Simulation summary

## gaseous Hthd, name: 2,2,6,6-tetramethyl-3,5-heptanedione (enol)
ωB97M-V//ωB97X-D3(BJ) results
remark: more diffuse functions might bind the anion more; the ion is at best metastable
C 2p share of the extra electron's orbital in the relaxed anion: 70 %
O 2p share of the extra electron's orbital in the relaxed anion: 24 %
root-mean-square radius of the extra electron's orbital in the relaxed anion: 2.1 Å

## gaseous thd, name: the neutral radical of the 2,2,6,6-tetramethyl-3,5-heptanedionato ligand
ωB97M-V//ωB97X-D3(BJ) results
C 2p share of the extra electron's orbital in the relaxed anion: 59 %
O 2p share of the extra electron's orbital in the relaxed anion: 39 %
root-mean-square radius of the extra electron's orbital in the relaxed anion: 1.8 Å

## gaseous HCO, name: formyl radical
ωB97M-V//ωB97X-D3(BJ) results
C 2p share of the extra electron's orbital in the relaxed anion: 36 %
O 2p share of the extra electron's orbital in the relaxed anion: 30 %
C 2s share of the extra electron's orbital in the relaxed anion: 14 %
H 1s share of the extra electron's orbital in the relaxed anion: 14 %
share of the extra electron's orbital in the relaxed anion that lies outside the free atoms' occupied shells: 6 %
root-mean-square radius of the extra electron's orbital in the relaxed anion: 1.6 Å

## gaseous HfCl3(acac), name: (acetylacetonato)trichlorohafnium
ωB97M-V//ωB97X-D3(BJ) results
C 2p share of the extra electron's orbital in the relaxed anion: 66 %
O 2p share of the extra electron's orbital in the relaxed anion: 15 %
H 1s share of the extra electron's orbital in the relaxed anion: 8 %
Hf 5d share of the extra electron's orbital in the relaxed anion: 6 %
root-mean-square radius of the extra electron's orbital in the relaxed anion: 2.1 Å

## gaseous Rh(EtCp)(CO)2, name: dicarbonyl(ethylcyclopentadienyl)rhodium
ωB97M-V//ωB97X-D3(BJ) results
C 2p share of the extra electron's orbital in the relaxed anion: 40 %
Rh 4d share of the extra electron's orbital in the relaxed anion: 33 %
C 2s share of the extra electron's orbital in the relaxed anion: 12 %
O 2p share of the extra electron's orbital in the relaxed anion: 8 %
share of the extra electron's orbital in the relaxed anion that lies outside the free atoms' occupied shells: 6 %
root-mean-square radius of the extra electron's orbital in the relaxed anion: 2.2 Å

## gaseous SiF3(hfac), name: trifluoro(hexafluoroacetylacetonato)silane
ωB97M-V//ωB97X-D3(BJ) results
C 2p share of the extra electron's orbital in the relaxed anion: 66 %
O 2p share of the extra electron's orbital in the relaxed anion: 25 %
F 2p share of the extra electron's orbital in the relaxed anion: 5 %
root-mean-square radius of the extra electron's orbital in the relaxed anion: 1.9 Å

## gaseous 1,3,5-C6H3F3, name: 1,3,5-trifluorobenzene
ωB97M-V//ωB97X-D3(BJ) results
remark: the ion is at best metastable
C 2p share of the extra electron's orbital in the relaxed anion: 79 %
C 2s share of the extra electron's orbital in the relaxed anion: 7 %
F 2p share of the extra electron's orbital in the relaxed anion: 6 %
share of the extra electron's orbital in the relaxed anion that lies outside the free atoms' occupied shells: 7 %
root-mean-square radius of the extra electron's orbital in the relaxed anion: 2.1 Å

## gaseous Pd(allyl)(NH2), name: (allyl)(amido)palladium
ωB97M-V//ωB97X-D3(BJ) results
C 2p share of the extra electron's orbital in the relaxed anion: 44 %
Pd 4d share of the extra electron's orbital in the relaxed anion: 35 %
N 2p share of the extra electron's orbital in the relaxed anion: 13 %
share of the extra electron's orbital in the relaxed anion that lies outside the free atoms' occupied shells: 4 %
root-mean-square radius of the extra electron's orbital in the relaxed anion: 2.1 Å

## gaseous Ru(CO)3(NH3), name: amminetricarbonylruthenium
ωB97M-V//ωB97X-D3(BJ) results
C 2p share of the extra electron's orbital in the relaxed anion: 34 %
Ru 4d share of the extra electron's orbital in the relaxed anion: 28 %
O 2p share of the extra electron's orbital in the relaxed anion: 13 %
C 2s share of the extra electron's orbital in the relaxed anion: 9 %
share of the extra electron's orbital in the relaxed anion that lies outside the free atoms' occupied shells: 13 %
root-mean-square radius of the extra electron's orbital in the relaxed anion: 2.1 Å

## gaseous BCl2(acac), name: (acetylacetonato)dichloroborane
ωB97M-V//ωB97X-D3(BJ) results
C 2p share of the extra electron's orbital in the relaxed anion: 68 %
O 2p share of the extra electron's orbital in the relaxed anion: 19 %
H 1s share of the extra electron's orbital in the relaxed anion: 9 %
share of the extra electron's orbital in the relaxed anion that lies outside the free atoms' occupied shells: 4 %
root-mean-square radius of the extra electron's orbital in the relaxed anion: 2.0 Å

## gaseous InF3(C2H4), name: (ethylene)trifluoroindium
ωB97M-V//ωB97X-D3(BJ) results
C 2p share of the extra electron's orbital in the relaxed anion: 79 %
In 5s share of the extra electron's orbital in the relaxed anion: 8 %
F 2p share of the extra electron's orbital in the relaxed anion: 5 %
root-mean-square radius of the extra electron's orbital in the relaxed anion: 1.8 Å

## gaseous CI2, name: diiodomethylene
ωB97M-V//ωB97X-D3(BJ) results
C 2p share of the extra electron's orbital in the relaxed anion: 74 %
I 5p share of the extra electron's orbital in the relaxed anion: 23 %
root-mean-square radius of the extra electron's orbital in the relaxed anion: 1.7 Å

## gaseous PhCN, name: benzonitrile
ωB97M-V//ωB97X-D3(BJ) results
C 2p share of the extra electron's orbital in the relaxed anion: 84 %
N 2p share of the extra electron's orbital in the relaxed anion: 13 %
root-mean-square radius of the extra electron's orbital in the relaxed anion: 2.4 Å

## gaseous AuCl(CNMe), name: chloro(methyl isocyanide)gold
ωB97M-V//ωB97X-D3(BJ) results
C 2p share of the extra electron's orbital in the relaxed anion: 61 %
N 2p share of the extra electron's orbital in the relaxed anion: 11 %
Au 6s share of the extra electron's orbital in the relaxed anion: 8 %
C 2s share of the extra electron's orbital in the relaxed anion: 4 %
Au 5d share of the extra electron's orbital in the relaxed anion: 4 %
root-mean-square radius of the extra electron's orbital in the relaxed anion: 2.0 Å

## gaseous IrH(CO)3, name: tricarbonylhydridoiridium
ωB97M-V//ωB97X-D3(BJ) results
C 2p share of the extra electron's orbital in the relaxed anion: 64 %
O 2p share of the extra electron's orbital in the relaxed anion: 24 %
share of the extra electron's orbital in the relaxed anion that lies outside the free atoms' occupied shells: 11 %
root-mean-square radius of the extra electron's orbital in the relaxed anion: 2.4 Å

## gaseous Ir(MeCp)2, name: bis(methylcyclopentadienyl)iridium
ωB97M-V//ωB97X-D3(BJ) results
C 2p share of the extra electron's orbital in the relaxed anion: 49 %
Ir 5d share of the extra electron's orbital in the relaxed anion: 42 %
root-mean-square radius of the extra electron's orbital in the relaxed anion: 2.1 Å